First-principles data

Al2Cs2As2S (space group C2/m)
functional: r2SCAN
avg. NN distance at the As site (3 neighbors): 2.504 Å

SrBaGe4As4 (space group P2/m)
functional: r²SCAN+rVV10
avg. NN distance at the As site (3 neighbors): 2.617 Å